First-principles data

| Formula | Case | Method | Remark | Result |
|---|---|---|---|---|
| Ga3≡N• dangling bond near the Al2O3/GaN(0001) interface | 1.0 Å into the GaN from interface 2, the N face, (000-1), of GaN against Al2O3, total charge 0, reaction: N-H + H′2 → N-H′ + HH′ | HISS | one path at one site in one model; not checked against measurements | IS energy vs. isolated neutral passivated site + H2(g) 0.76 eV; saddle-point energy measured from the neutral passivated site and a gas-phase H2 molecule at infinite separation 4.18 eV; ΔE of the final state (reference: passivated site alone at q = 0 and free H2) 0.75 eV |
| fluorinated monoclinic HfO2(-111) surface at a F coverage of 18.3 nm⁻² | reaction HfCl* + F* + SiCl4(g) → HfCl2* + SiFCl3(g) at a top Hf atom (originally bonded to 6 F; already out on the surface, 6.3 Å from its lattice site), surface: rebuilt, cell area: 1.31 nm² | HSE06-D3(BJ)//r²SCAN+rVV10 | not checked against measurements; the surface has many rebuilt forms, and lower ones may exist; the surface is metastable, as it has a lower form | reaction energy of the ligand's uptake -0.28 eV |
| ZrO2 in the antipolar Pbca structure, dual-substituted on the cation sublattice with 6.25% Ca and 6.25% Mo | fully relaxed, single Zr28Ca2Mo2O64 SQS | r2SCAN | not checked against measurements | ΔE relative to the polar Pca2_1 phase -5.0 meV per formula unit |
| bare (001) surface of monoclinic HfO2 | surface Hf atom (bonded to 5 O, and to Cl of the adsorbate; 0.9 Å below the adsorbate-free surface's top heavy atom) beside intact adsorbed TaCl5, surface coverage 0.95 nm⁻² | r²SCAN on r²SCAN+rVV10 geometries | the surface is metastable, as it has a lower form; at best metastable, as a reacted form is lower | ground-state Bader charge of Hf 2.59 e; Bader charge on core-ionised Hf, counting the hole's positive charge 2.72 e |
| rearranged form of fluorinated β-Ga2O3(010), with terminal F and bridging F | recoil ejection of O from the surface, single recoil event of 9.664 eV, O knocked outward at 0° to the surface normal, starting 1.75 Å below the highest atom, 3 O-Ga bonds to the substrate, 1.37 nm² supercell at 0 K | r²SCAN molecular dynamics | - | normal translational energy En of O at time 74.83 fs 0.43 eV; normal translational energy En of O at time 95.83 fs 0.38 eV |
| interfacial N dangling bond backed by two Ga and one Al, with F added, in Si3N4 on the polar faces of Al0.25Ga0.75N | at a depth of 1.0 Å in Al0.25Ga0.75N, measured from interface 2 between its N face (000-1) and Si3N4 | r2SCAN | one site in one model; the defect moves or rebonds away from this site; the site was built around H, so may be tight; a lower structure may be missing; the passivant doesn't stay bonded at the defect; its depth differs with its charge; not checked against measurements | binding energy (bound if positive) versus interstitial F at a depth of 6.0 Å in Al0.25Ga0.75N, Fermi energy at mid-gap of Al0.25Ga0.75N 2.14 eV; energy to release F into an interstitial site 6.0 Å into Al0.25Ga0.75N, Fermi level at the Al0.25Ga0.75N conduction-band minimum 2.14 eV |
| α-Al2O3(1-102) fluorinated to 8.2 terminal F and 8.2 bridging F per nm² | etch step *AlF + *O + HF(g) + HF(g) → *AlF-F + *O-H + HF(g), where F is shared with Al (HF splitting its H-F bond over AlF and O, with a second HF as the proton's relay), at a site with one Al that starts bonded to O at 1.83, O at 1.85, O at 1.88, O at 1.94, O at 2.00 and F at 1.93 Å, 1.22 nm² cell | HSE06-D3(BJ)//r²SCAN+rVV10 | the saddle covers only a later part of the step; the surface is metastable, as it has a lower form | calculated thin-slab band gap including surface states at the transition state 6.82 eV |
| the aqueous cleavage of the Si-H bond of Si-H at a corner of a ten-atom cage cut from silicon and capped with H, as on a (111) face (a cluster model of silicon) by water (helped by H3PO4) | 3 further explicit waters, etchant at 1 mol/L, associative path | ωB97M-V/SMD//B3LYP-D4 | this method missed its lab check | ΔG(separated reactants → reactant complex) at 25 °C 24.1 kJ mol⁻¹; ΔGIM relative to the sum of the isolated reactants (adduct intermediate, T = 25 °C) 154.3 kJ mol⁻¹; ΔG(TS2) vs. separated reactants (Si-H breaks, 2 H transfers, 25 °C) 161.7 kJ mol⁻¹; G(product complex) − G(separated reactants) at 25 °C -15.8 kJ mol⁻¹ |